r2SCAN gives MnFeAs in Pnma (remark: the magnetic order is undecided) a maximum atomic magnetic moment μ_max of 3.85 Bohr magnetons, a saturation magnetization of 1.03 T, a magnitude of the spin polarization at the Fermi level of 40 % and a min(E_non-FM) − EFM of -67.7 meV per magnetic atom. Experiment gives MnFeAs (Cu2Sb type, P4/nmm) an ordered moment of 3.6 μB (for Mn, M(II) site, mainly Mn).

vdW-DF-cx gives TiSb2S5 in P2 a cell volume per atom of 26.5 Å³ per atom.

r2SCAN predicts that TaNb3 in Pm-3n has a cell volume per atom of 18.5 Å³ per atom.

r2SCAN gives Hg2CdI6 in I-42m a magnetic moment per atom of 0.00 μ_B/atom.

r2SCAN gives Ca3Mn5N8 in P-4 (remark: the magnetic order is undecided) a maximum atomic magnetic moment μ_max of 3.45 Bohr magnetons, a saturation magnetization of 0.40 T and a magnitude of the spin polarization at the Fermi level of 11 %.

G0W0 with spin-orbit coupling gives CaLu2O4 in R-3m a theoretical bandgap energy of 6.17 eV.

PBE gives c-ZrO2 a B0 of 236 GPa. Measurements on ZrO2 (cubic, Fm-3m) find a bulk modulus of 239 GPa (film, nanostructure, nanocrystalline, 5-10 nm grains, stabilizer-free, derived from indentation, nanoindentation).

PET-MAD, by classical dynamics at 300 K predicts that AgHgI3 in Cc (temperature: 800) has a linear thermal expansion coefficient at 300 K from molecular dynamics with a universal interatomic potential of 39.1 ppm/K.

r2SCAN gives HfW2Te4S2 in Pm a mass density of 7.80 g cm⁻³, a cohesive energy per atom of 4.82 eV/atom and a D(EF) of 0.138 per eV per atom.

PET-MAD, harmonic (on a structure that the potential relaxed and DFT didn't) predicts that NbNBr in R-3m has a frequency of the softest zone-centre optic mode with a machine-learning interatomic potential (negative when imaginary) of 56 cm-1, a highest zone-centre mode wavenumber from an ML force field neglecting LO/TO splitting of 569 cm-1, a MLIP-predicted frequency of the softest cell-doubling mode (negative for an unstable mode) of 12 cm-1, an imaginary soft-mode frequency from an ML potential (most negative value, 0 if none) of 0 cm-1, a highest phonon frequency from a machine-learned interatomic potential of 578 cm-1 and an average phonon frequency from a machine-learning interatomic potential of 250 cm-1.

r²SCAN+U predicts that Li3Cr5NbF18 in P321 (remark: the magnetic order is undecided) has a magnetic moment per atom of 0.30 μ_B/atom.

HSEsol gives K2MgSiS4 in C2 a theoretical minimum direct band gap of 4.24 eV, a mass density of 2.02 g cm⁻³ and a decomposition energy ΔEd (compound minus competing phases) of 42 meV per atom.